Simulation summary

When an ordered alloy with Sn on 1 of 8 Ge sites in Ge [Fd-3m] (neutral Ge7Sn cell of symmetry P-43m, in shear on (111) along [11-2], other stresses relaxed) is calculated with RPBE, the Cauchy shear stress τ under 1.4% shear deformation is 0.43 GPa, the Cauchy shear stress τ under 3.5% shear deformation is 1.05 GPa, the Cauchy shear stress τ under 7% shear deformation is 1.99 GPa, the Cauchy shear stress τ under 10.5% shear deformation is 2.80 GPa, the Cauchy shear stress τ under 14% shear deformation is 3.47 GPa and the Cauchy shear stress τ under 17.5% shear deformation is 3.95 GPa.